According to scalar-relativistic Hartree-Fock, an isolated pair of neutral Mg and Ta atoms (lowest electronic state found, relative to the separate atoms) (remark: not checked against measurements; lacks spin-orbit coupling, which matters here) has an interatomic potential energy U(r) at r = 1.5 Å of 16.84 eV, an interatomic potential energy U(r) at r = 1.6 Å of 12.20 eV, an interatomic potential energy U(r) at r = 1.8 Å of 6.474 eV, an interatomic potential energy U(r) at r = 2 Å of 3.409 eV, an interatomic potential energy U(r) at r = 2.2 Å of 1.630 eV and an interatomic potential energy U(r) at r = 2.4 Å of 0.708 eV.
According to scalar-relativistic MP2, a free pair of neutral strontium and ruthenium atoms (lowest-energy electronic solution found, vs. two non-interacting atoms) (remark: not checked against measurements) has an interatomic potential energy U(r) at r = 1 Å of 185.6 eV, an interatomic potential energy U(r) at r = 1.1 Å of 113.1 eV, an interatomic potential energy U(r) at r = 1.2 Å of 69.00 eV, an interatomic potential energy U(r) at r = 1.3 Å of 41.53 eV, an interatomic potential energy U(r) at r = 1.4 Å of 24.14 eV and an interatomic potential energy U(r) at r = 2 Å of -0.879 eV.
At the scalar-relativistic ωB97M-V level, a free pair of neutral technetium and bismuth atoms (lowest-energy electronic solution found, vs. two non-interacting atoms) (remark: not checked against measurements) shows an interatomic potential energy U(r) at r = 0.9 Å of 480.2 eV, an interatomic potential energy U(r) at r = 1 Å of 307.2 eV and an interatomic potential energy U(r) at r = 1.1 Å of 201.5 eV.
According to scalar-relativistic LDA, a free pair of neutral sodium and cadmium atoms (lowest-energy electronic solution found, vs. two non-interacting atoms) (remark: not checked against measurements) has an interatomic potential energy U(r) at r = 3 Å of -0.251 eV.
At the scalar-relativistic PBE0 level, a free pair of neutral titanium and lanthanum atoms (lowest-energy electronic solution found, vs. two non-interacting atoms) (remark: not checked against measurements) shows an interatomic potential energy U(r) at r = 0.3 Å of 7826.2 eV, an interatomic potential energy U(r) at r = 0.35 Å of 5285.0 eV, an interatomic potential energy U(r) at r = 0.4 Å of 3728.5 eV, an interatomic potential energy U(r) at r = 0.45 Å of 2702.6 eV, an interatomic potential energy U(r) at r = 0.5 Å of 1958.9 eV and an interatomic potential energy U(r) at r = 0.6 Å of 1060.0 eV.
According to scalar-relativistic r2SCAN, a free pair of neutral magnesium and sulfur atoms (lowest-energy electronic solution found, vs. two non-interacting atoms) (remark: not checked against measurements) has an interatomic potential energy U(r) at r = 1.5 Å of 5.513 eV, an interatomic potential energy U(r) at r = 1.6 Å of 2.445 eV, an interatomic potential energy U(r) at r = 1.8 Å of -0.984 eV and an interatomic potential energy U(r) at r = 2 Å of -2.215 eV.
At the scalar-relativistic LDA level, a free pair of neutral nitrogen and sulfur atoms (lowest-energy electronic solution found, vs. two non-interacting atoms) (remark: not checked against measurements) shows an interatomic potential energy U(r) at r = 0.8 Å of 64.66 eV, an interatomic potential energy U(r) at r = 0.9 Å of 32.84 eV, an interatomic potential energy U(r) at r = 1 Å of 14.17 eV, an interatomic potential energy U(r) at r = 1.1 Å of 3.588 eV, an interatomic potential energy U(r) at r = 1.2 Å of -2.153 eV and an interatomic potential energy U(r) at r = 1.3 Å of -5.039 eV.
According to scalar-relativistic ωB97M-V, an isolated pair of neutral Si and Y atoms (lowest electronic state found, relative to the separate atoms) (remark: not checked against measurements) has an interatomic potential energy U(r) at r = 0.5 Å of 1102.8 eV, an interatomic potential energy U(r) at r = 0.6 Å of 618.7 eV, an interatomic potential energy U(r) at r = 0.7 Å of 377.5 eV, an interatomic potential energy U(r) at r = 0.8 Å of 247.6 eV, an interatomic potential energy U(r) at r = 0.9 Å of 168.1 eV and an interatomic potential energy U(r) at r = 1 Å of 113.3 eV.
At the scalar-relativistic PBE0 level, a free pair of neutral arsenic and iridium atoms (lowest-energy electronic solution found, vs. two non-interacting atoms) (remark: not checked against measurements; lacks spin-orbit coupling, which matters here) shows an interatomic potential energy U(r) at r = 1 Å of 197.2 eV, an interatomic potential energy U(r) at r = 1.1 Å of 122.8 eV, an interatomic potential energy U(r) at r = 1.2 Å of 75.15 eV, an interatomic potential energy U(r) at r = 1.3 Å of 44.96 eV, an interatomic potential energy U(r) at r = 1.4 Å of 25.88 eV and an interatomic potential energy U(r) at r = 1.5 Å of 13.81 eV.
According to scalar-relativistic r2SCAN, an isolated pair of neutral Ru and Ba atoms (lowest electronic state found, relative to the separate atoms) (remark: not checked against measurements) has an interatomic potential energy U(r) at r = 1.4 Å of 37.18 eV, an interatomic potential energy U(r) at r = 1.5 Å of 21.43 eV, an interatomic potential energy U(r) at r = 1.6 Å of 11.43 eV, an interatomic potential energy U(r) at r = 1.8 Å of 1.350 eV, an interatomic potential energy U(r) at r = 2 Å of -1.912 eV and an interatomic potential energy U(r) at r = 2.2 Å of -2.818 eV.
According to scalar-relativistic Hartree-Fock, a free pair of neutral chromium and iodine atoms (lowest-energy electronic solution found, vs. two non-interacting atoms) (remark: not checked against measurements) has an interatomic potential energy U(r) at r = 2.2 Å of -0.563 eV.
At the scalar-relativistic r2SCAN level, a free pair of neutral hydrogen and bismuth atoms (lowest-energy electronic solution found, vs. two non-interacting atoms) (remark: not checked against measurements; lacks spin-orbit coupling, which matters here) shows an interatomic potential energy U(r) at r = 0.5 Å of 151.5 eV, an interatomic potential energy U(r) at r = 0.6 Å of 87.24 eV, an interatomic potential energy U(r) at r = 0.7 Å of 52.62 eV, an interatomic potential energy U(r) at r = 0.8 Å of 32.40 eV, an interatomic potential energy U(r) at r = 0.9 Å of 19.81 eV and an interatomic potential energy U(r) at r = 1 Å of 11.69 eV.
According to scalar-relativistic LDA, an isolated pair of neutral Li and Si atoms (lowest electronic state found, relative to the separate atoms) (remark: not checked against measurements) has an interatomic potential energy U(r) at r = 1.2 Å of 7.569 eV, an interatomic potential energy U(r) at r = 1.3 Å of 5.305 eV, an interatomic potential energy U(r) at r = 1.4 Å of 3.618 eV, an interatomic potential energy U(r) at r = 1.5 Å of 2.148 eV, an interatomic potential energy U(r) at r = 1.6 Å of 0.825 eV and an interatomic potential energy U(r) at r = 1.8 Å of -0.867 eV.
At the scalar-relativistic MP2 level, a free pair of neutral oxygen and neon atoms (lowest-energy electronic solution found, vs. two non-interacting atoms) (remark: not checked against measurements) shows an interatomic potential energy U(r) at r = 0.07 Å of 10410.0 eV, an interatomic potential energy U(r) at r = 0.1 Å of 6187.3 eV, an interatomic potential energy U(r) at r = 0.125 Å of 4335.9 eV, an interatomic potential energy U(r) at r = 0.15 Å of 3187.2 eV, an interatomic potential energy U(r) at r = 0.2 Å of 1920.0 eV and an interatomic potential energy U(r) at r = 0.25 Å of 1263.1 eV.
According to scalar-relativistic CCSD(T), an isolated pair of neutral Na and K atoms (lowest electronic state found, relative to the separate atoms) (remark: not checked against measurements) has an interatomic potential energy U(r) at r = 0.9 Å of 85.25 eV, an interatomic potential energy U(r) at r = 1 Å of 60.86 eV, an interatomic potential energy U(r) at r = 1.1 Å of 43.51 eV, an interatomic potential energy U(r) at r = 1.2 Å of 30.55 eV, an interatomic potential energy U(r) at r = 1.3 Å of 21.11 eV and an interatomic potential energy U(r) at r = 1.4 Å of 14.49 eV.
At the scalar-relativistic CCSD(T) level, a free pair of neutral hydrogen and strontium atoms (lowest-energy electronic solution found, vs. two non-interacting atoms) (remark: not checked against measurements) shows an interatomic potential energy U(r) at r = 0.6 Å of 65.91 eV, an interatomic potential energy U(r) at r = 0.7 Å of 41.28 eV, an interatomic potential energy U(r) at r = 0.9 Å of 18.05 eV, an interatomic potential energy U(r) at r = 1 Å of 12.17 eV, an interatomic potential energy U(r) at r = 1.1 Å of 8.183 eV and an interatomic potential energy U(r) at r = 1.2 Å of 5.352 eV.
According to scalar-relativistic PBE0, a free pair of neutral cobalt and ruthenium atoms (lowest-energy electronic solution found, vs. two non-interacting atoms) (remark: not checked against measurements) has an interatomic potential energy U(r) at r = 0.7 Å of 540.1 eV, an interatomic potential energy U(r) at r = 0.8 Å of 303.5 eV, an interatomic potential energy U(r) at r = 0.9 Å of 177.0 eV, an interatomic potential energy U(r) at r = 1 Å of 104.7 eV, an interatomic potential energy U(r) at r = 1.1 Å of 61.84 eV and an interatomic potential energy U(r) at r = 1.2 Å of 36.13 eV.
According to scalar-relativistic r2SCAN, a free pair of neutral beryllium and iridium atoms (lowest-energy electronic solution found, vs. two non-interacting atoms) (remark: not checked against measurements; lacks spin-orbit coupling, which matters here) has an interatomic potential energy U(r) at r = 1.3 Å of 5.870 eV, an interatomic potential energy U(r) at r = 1.4 Å of 2.027 eV, an interatomic potential energy U(r) at r = 1.5 Å of -0.384 eV and an interatomic potential energy U(r) at r = 1.6 Å of -1.844 eV.
According to scalar-relativistic ωB97M-V, a free pair of neutral cadmium and rhenium atoms (lowest-energy electronic solution found, vs. two non-interacting atoms) (remark: not checked against measurements) has an interatomic potential energy U(r) at r = 0.9 Å of 432.2 eV and an interatomic potential energy U(r) at r = 1 Å of 268.6 eV.
At the scalar-relativistic ωB97M-V level, a free pair of neutral vanadium and bismuth atoms (lowest-energy electronic solution found, vs. two non-interacting atoms) (remark: not checked against measurements; lacks spin-orbit coupling, which matters here) shows an interatomic potential energy U(r) at r = 1 Å of 199.0 eV, an interatomic potential energy U(r) at r = 1.1 Å of 133.6 eV, an interatomic potential energy U(r) at r = 1.2 Å of 90.48 eV, an interatomic potential energy U(r) at r = 1.3 Å of 60.16 eV, an interatomic potential energy U(r) at r = 1.4 Å of 40.02 eV and an interatomic potential energy U(r) at r = 1.5 Å of 26.49 eV.
According to scalar-relativistic ωB97M-V, an isolated pair of neutral N and Zn atoms (lowest electronic state found, relative to the separate atoms) (remark: not checked against measurements) has an interatomic potential energy U(r) at r = 1.5 Å of 1.954 eV, an interatomic potential energy U(r) at r = 1.6 Å of 1.086 eV, an interatomic potential energy U(r) at r = 1.8 Å of 0.012 eV and an interatomic potential energy U(r) at r = 2 Å of -0.213 eV.
At the scalar-relativistic LDA level, a free pair of neutral vanadium and bromine atoms (lowest-energy electronic solution found, vs. two non-interacting atoms) (remark: not checked against measurements) shows an interatomic potential energy U(r) at r = 1.2 Å of 45.88 eV, an interatomic potential energy U(r) at r = 1.3 Å of 28.36 eV, an interatomic potential energy U(r) at r = 1.4 Å of 16.91 eV, an interatomic potential energy U(r) at r = 1.5 Å of 9.323 eV, an interatomic potential energy U(r) at r = 1.6 Å of 4.289 eV and an interatomic potential energy U(r) at r = 1.8 Å of -1.351 eV.
At the scalar-relativistic ωB97M-V level, a free pair of neutral helium and gold atoms (lowest-energy electronic solution found, vs. two non-interacting atoms) (remark: not checked against measurements) shows an interatomic potential energy U(r) at r = 0.35 Å of 717.9 eV, an interatomic potential energy U(r) at r = 0.4 Å of 506.3 eV, an interatomic potential energy U(r) at r = 0.45 Å of 363.5 eV, an interatomic potential energy U(r) at r = 0.5 Å of 265.4 eV, an interatomic potential energy U(r) at r = 0.6 Å of 147.9 eV and an interatomic potential energy U(r) at r = 0.7 Å of 86.55 eV.
At the scalar-relativistic PBE0 level, a free pair of neutral lithium and titanium atoms (lowest-energy electronic solution found, vs. two non-interacting atoms) (remark: not checked against measurements) shows an interatomic potential energy U(r) at r = 0.07 Å of 8448.9 eV, an interatomic potential energy U(r) at r = 0.1 Å of 5009.8 eV, an interatomic potential energy U(r) at r = 0.125 Å of 3537.4 eV, an interatomic potential energy U(r) at r = 0.15 Å of 2629.8 eV, an interatomic potential energy U(r) at r = 0.2 Å of 1594.5 eV and an interatomic potential energy U(r) at r = 0.25 Å of 1029.4 eV.